Calculated properties

Task: estimate the HSE06 on r²SCAN geometries result for shear displacement of 1/2[1-10] across the (111) slip plane in cubic zinc telluride (ZnTe) [F-43m, #216] (shuffle-set slip, 10×10²⁰ valence-band holes per cubic centimeter) (remark: not checked against measurements).
Answer: unstable stacking fault energy (also relaxed sideways) 634 mJ/m²